Calculated properties

When substitutional iron on the germanium site in Bi2Ge3O9 (space group No. 176) (1-in-6 replacement) is calculated with PBEsol+U, the net μ_spin per cell is 4 μB and the maximum spin magnetic moment on a single atom is 3.584 μB.